DFT results

According to r2SCAN+rVV10, polar orthorhombic HfO2 (space group 29) with cation-site Lu at 6.25% and compensating O vacancies on 1.56% of the O sublattice ((001) film, biaxial strain ε = +2%, one quasi-random cation arrangement in a Hf30Lu2O63 cell) has a mean Bader net atomic charge on lutetium of 2.21 e, a mean Bader net atomic charge on hafnium of 2.73 e and a mean Bader net atomic charge on oxygen of -1.37 e. At the ωB97X-D3(BJ) level, the homogeneous gas reaction in which MoOCl4 and Ga(CH3)3 swap ligands to yield MoO(CH3)Cl3 and Ga(CH3)2Cl shows a Mo-C bond length in the first product (bond formed by the reaction) of 2.16 Å, a Mayer bond order of the new Mo-C bond in the first product of 1.03, a Hirshfeld partial charge on the Mo atom of the first product of 0.81 e, an interatomic distance R(Ga-Cl) of the newly created bond in the second product of 2.17 Å, a Ga-Cl Mayer BO (bond formed, product 2) of 1.04 and a charge on the gallium centre in the second product by Hirshfeld partitioning of 0.53 e. At the r2SCAN+rVV10 level, the reaction Si-H* + B(OEt)3 → Si-B(OEt)2* + EtOH (ligand exchange on a hydrogen-ended surface) on Si(100)-(2×1), with one H on each dimer atom (1.18 nm² cell) shows a saddle-point distance R(H···O) of the bond formed in the reaction of 1.02 Å, a saddle-point distance R(B···Si) of the bond formed in the reaction of 2.82 Å, a saddle-point distance R(Si···H) of the bond broken in the reaction of 2.22 Å, a saddle-point distance R(B···O) of the bond broken in the reaction of 1.53 Å and a lower bound on the imaginary barrier frequency ω‡ of 271 1/cm. According to rev-vdW-DF2, the reaction Ni(Me-amd)* → Ni(CH3NC(CH3)NCH2)* + H* on Al-terminated Ni2Al3(10-11) (Me-amd: N,N'-dimethylacetamidinate) (remark: the barrier may be too low, as DFT didn't follow the whole path) has a dTS(C-H), breaking bond of 1.69 Å, an absolute value of the transition-state imaginary frequency, frozen slab of 732 1/cm, a net Bader charge of the adsorbate at the transition state of -2.51 e and a ΔE_ZPE‡ for the forward reaction of -0.15 eV.